V at the Cu(111)/TiN(111) coincidence interface with N-terminated TiN, solute coverage 1 atom per 0.66 nm², 4:3 coincidence cell, 30° rotation, TiN strained -2.4% and -2.4% | r²SCAN (remark: this method missed its lab check; an idealized interface, with no sites tried inside the TiN; the two sides sheared, so it depends on the coverage) | Rice-Wang strengthening energy per solute atom (positive = strengthening, negative = embrittling), solute remaining on the Cu surface 2.06 eV | segregation-induced change in ideal work of fracture per unit area, solute ending up on the Cu fracture surface 0.50 J/m^2
interstitial O at the coincidence interface of Al-terminated θ-CuAl2(001) with Ta-terminated WC-type TaN(0001), one solute atom per 1.08 nm², matched at 3:15 surface cells, rotated by 15°, TaN strained by 0.1% and -3.7% | r²SCAN (remark: this method missed its lab check; an idealized interface, with no sites tried inside the TaN; the host has moments that may be an artifact; the conductor would break within itself first; the fracture surfaces are metastable) | effect of solute on work of separation, per solute atom, Rice-Wang (positive = cohesion-enhancing, negative = embrittling), TaN-side fracture surface carrying the solute -0.84 eV | change in work of separation per unit area, solute on the TaN fracture surface -0.12 J/m^2
platinum impurity at the (10$\bar{1}$1)[1$\bar{2}$10] symmetric tilt boundary in hexagonal close-packed ruthenium, Γ = 1/0.66 atoms/nm² | RPBE (remark: only its sign in r2SCAN was checked against measurements) | change in ideal work of separation per segregant atom, Rice-Wang thermodynamic model, segregant at its most favourable site on either fracture surface (negative if embrittling) -0.77 eV
Ir at the coincidence boundary between Mo (001) and TiN (001), solute coverage 1 atom per 0.79 nm², 8:9 coincidence cell, 45° rotation, TiN strained -0.7% and -0.7% | PBEsol (remark: the same calculation in r2SCAN missed its lab check; an idealized interface, with no sites tried inside the TiN) | effect of solute on work of separation, per solute atom, Rice-Wang (positive = cohesion-enhancing, negative = embrittling), TiN-side fracture surface carrying the solute 5.20 eV
interstitial B at the coincidence interface of Si-terminated CoSi2(111) with β-Si3N4(0001), one solute atom per 0.49 nm², matched at 4:1 surface cells, rotated by 0°, Si3N4 strained by -1.2% and -1.2% | r²SCAN (remark: this method missed its lab check; an idealized interface, with no sites tried inside the Si3N4; it's nearly two separate defects in one place; depends on the coverage, as the cell is narrow; the fracture surfaces are metastable) | effect of solute on work of separation, per solute atom, Rice-Wang (positive = cohesion-enhancing, negative = embrittling), CoSi$_2$-side fracture surface carrying the solute -0.24 eV | change in work of separation per unit area, solute on the CoSi$_2$ fracture surface -0.08 J/m^2
Pd at the coincidence interface of Rh(111) with O-terminated α-quartz SiO2(0001), one solute atom per 0.81 nm², matched at 13:4 surface cells, rotated by 13.9°, SiO2 strained by -1.5% and -1.5% | r²SCAN (remark: this method missed its lab check; an idealized interface, with no sites tried inside the SiO2; the host has moments that may be an artifact; the fracture surfaces are metastable; the bare oxygen-rich face may have a lower form) | Rice-Wang strengthening energy per solute atom (positive = strengthening, negative = embrittling), solute remaining on the Rh surface -0.53 eV | segregation-induced change in ideal work of fracture per unit area, solute ending up on the Rh fracture surface -0.10 J/m^2
P at the coincidence interface of Rh(111) with two sheets of graphene, 0.81 nm² per solute atom, 13:16 coincidence of surface unit cells, 13.9° in-plane rotation, strain in graphene of -1.6% and -1.6% | rev-vdW-DF2 (remark: the same calculation in r2SCAN missed its lab check; an idealized interface, with no sites tried inside the graphene) | Rice-Wang strengthening energy per solute atom (positive = strengthening, negative = embrittling), solute remaining on the Rh surface -0.58 eV
Zn substituting for Sc at the Σ5 (310)[001] symmetric tilt grain boundary in L1_2-Al$_3$Sc, Γ = 1/1.06 atoms/nm² | RPBE (remark: not checked against measurements) | change in ideal work of separation per segregant atom, Rice-Wang thermodynamic model, segregant at its most favourable site on either fracture surface (negative if embrittling) -0.51 eV